Calculated properties

We ran r²SCAN on HSE06 geometries on the Ba(Hf)-S(O) associate in monoclinic hafnium dioxide [P2₁/c] (charge +1, spin 1/2, on the O site with 3 Hf at a mean 2.08 Å, about C1 symmetry, nucleus: Hf with 6 O at 2.02 to 2.22 Å and 1 S at 2.48 Å, 2.48 Å from the atom with the most spin) (remark: this charge is never the stable one; the isotropic part lacks core polarization) and found that its ¹⁷⁷Hf isotropic hyperfine parameter a_iso is -14.7 MHz and its ¹⁷⁷Hf anisotropic hyperfine parameter b (A∥ = a + 2b) is -0.94 MHz.